DFT results

Calculations on Au substituting for Ni (site 1 of 2) in Co7PdNi2 in P3m1 (12.5% Au) with r2SCAN meta-GGA yield an electronic density of states near the Fermi level (within about 0.4 eV) of 0.760 states/eV per atom, a spin polarisation in the vicinity of the Fermi level of -64.55 %, a net magnetic moment of the simulation cell (spin only) of 57.53 μB and a largest on-site spin moment of 2.014 μB.
With r2SCAN meta-GGA, we obtain for the In_Zn defect (6-fold site) in rhombohedral Ca3PtZn8 in R-3m, No. 166 (1 in 32) an electronic density of states near the Fermi level (within about 0.4 eV) of 0.392 states/eV per atom.
With r2SCAN meta-GGA, we obtain for tetragonal ZrAg2 in I4/mmm, No. 139 an electronic density of states near the Fermi level (within about 0.4 eV) of 0.514 states/eV per atom.
With DFT (PBEsol), we obtain for the Ni_Ag^0 defect in tetragonal Ni3AgAl4 in P4/mmm, No. 123 (32-atom cell) an electronic density of states near the Fermi level (within about 0.4 eV) of 0.390 states/eV per atom.